Si0.5Ge0.5(100)-(2×1):H with one H per dimer atom, surface Ge atom (bonded to 2 H and 2 Si; 0.1 Å above the adsorbate-free surface's top heavy atom) beside reacted F2 (split into 2 × F (on Si)), coverage 0.82 per nm²; PBEsol ΔSCF on r2SCAN+rVV10 geometries (remark: one random arrangement of the alloy; a 3p hole stands in for the 3d one; other products may be lower); Ge 3d5/2 core ionization energy (relative to the vacuum level of the surface with no adsorbate, calibrated using one experimental peak) 34.02 eV; XPS chemical shift of Ge 3d5/2 from the substrate component 0.33 eV
Ge(100)-(2×1) with every dimer capped by one SH and one H, the SH groups aligned on one side of the row, surface Ge atom (bonded to 4 Ge; 3.4 Å below the surface's top heavy atom; one of 8 alike); HSE06 ΔSCF on r2SCAN+rVV10 geometries (remark: its lab check passed, but had no case like this; a 3p hole stands in for the 3d one); vacuum-referenced Ge 3d5/2 core-level binding energy calibrated against one experimental peak 34.21 eV; XPS chemical shift of Ge 3d5/2 from the substrate component -0.03 eV